With HSE06 hybrid DFT, we obtain for the N interstitial in zinc-blende InP a distance from the N atom to its nearest neighbour, P (charge +2) of 1.63 Å.